{"compound": "CdZn₄Te₄S", "space_group": "I4̄, No. 82", "method": "r²SCAN+rVV10", "net moment [μB/atom]": 0.00}
{"compound": "lithiowodginite (LiTa₃O₈)", "method": "r²SCAN+rVV10", "net moment [μB/atom]": 0.00}
{"compound": "AlTi₇N₈", "space_group": "Fm3̄m, No. 225", "method": "r²SCAN", "net moment [μB/atom]": 0.00}
{"compound": "TiTa₆W₅", "space_group": "Amm2, No. 38", "method": "r²SCAN", "net moment [μB/atom]": 0.00}
{"compound": "CuCdAlS₃", "space_group": "Cm, No. 8", "method": "r²SCAN", "net moment [μB/atom]": 0.00}
{"compound": "Zn2TeSe", "space_group": "R3m", "method": "r²SCAN", "net moment [μB/atom]": 0.00}
{"compound": "Nb₃Cr₃N", "space_group": "Fd3̄m, No. 227", "method": "GGA-PBEsol", "net moment [μB/atom]": 0.00}
{"compound": "Sc₂InS₄", "space_group": "C2, No. 5", "method": "r²SCAN", "net moment [μB/atom]": 0.00}
{"compound": "Be₂Sn₂AsP₃", "space_group": "C2, No. 5", "method": "r²SCAN+rVV10", "net moment [μB/atom]": 0.00}
{"compound": "TbNi₆Ge₄", "space_group": "P6̄m2, No. 187", "method": "r²SCAN", "remark": "4f moments left out", "net moment [μB/atom]": 0.00}
{"compound": "ScMgSbTe", "space_group": "P63mc", "method": "r²SCAN+rVV10", "net moment [μB/atom]": 0.00}
{"compound": "LaC", "space_group": "P1̄, No. 2", "method": "r²SCAN", "net moment [μB/atom]": 0.00}
{"compound": "Pr₃PdPt₂Al₃", "space_group": "P6̄2m, No. 189", "method": "r²SCAN", "remark": "4f moments left out", "net moment [μB/atom]": 0.00}
{"compound": "CoGa2Al6", "space_group": "P-62m", "method": "r²SCAN", "net moment [μB/atom]": 0.00}
{"compound": "LiCrPO₄", "space_group": "P2₁/m, No. 11", "method": "r²SCAN+U", "net moment [μB/atom]": 0.00}
{"compound": "alpha-PbO2-type CaCl₂", "method": "r²SCAN", "net moment [μB/atom]": 0.00}
{"compound": "MnFeGe", "space_group": "P3̄m1, No. 164", "method": "r²SCAN", "net moment [μB/atom]": 0.56}
{"compound": "Na2PtS2", "space_group": "Cmc21", "method": "HSE06+D3", "net moment [μB/atom]": 0.00}
{"compound": "Nb₂O₂(Se₂O₅)(SeO₃)₂", "space_group": "P1, No. 1", "method": "r²SCAN+rVV10", "net moment [μB/atom]": 0.00}
{"compound": "monoclinic AgO", "method": "HSE", "net moment [μB/atom]": 0.00}
{"compound": "BiSc4Te3", "space_group": "I4/mmm", "method": "r²SCAN", "net moment [μB/atom]": 0.00}
{"compound": "Sr₂Ti₃O₈", "space_group": "Pmmn, No. 59", "method": "r²SCAN", "net moment [μB/atom]": 0.00}
{"compound": "Li₂TeO₄", "space_group": "P2₁/c, No. 14", "method": "r²SCAN+rVV10", "net moment [μB/atom]": 0.00}
{"compound": "Cu2CdSiS4", "space_group": "I-42m", "method": "r²SCANh", "net moment [μB/atom]": 0.00}
{"compound": "Sr₃Sb₂Te₂S₄", "space_group": "R3̄m, No. 166", "method": "r²SCAN+rVV10", "net moment [μB/atom]": 0.00}
{"compound": "SrPdCu", "space_group": "Pnma, No. 62", "method": "r²SCAN", "net moment [μB/atom]": 0.00}
{"compound": "HfSi₂O₆", "space_group": "C2/c, No. 15", "method": "GGA-PBEsol", "net moment [μB/atom]": 0.00}
{"compound": "Ba₄Zr₃TiO₁₂", "space_group": "P4/mmm, No. 123", "method": "HSE", "net moment [μB/atom]": 0.00}
{"compound": "CaIrB", "space_group": "Cmce", "method": "r²SCAN", "net moment [μB/atom]": 0.00}
{"compound": "SbO(PO4)", "space_group": "C2/c", "method": "HSE", "net moment [μB/atom]": 0.00}
{"compound": "TiV₃", "space_group": "Fm3̄m, No. 225", "method": "r²SCAN", "net moment [μB/atom]": 0.22}
{"compound": "monoclinic Y₄Al₂O₉", "method": "r²SCAN", "net moment [μB/atom]": 0.00}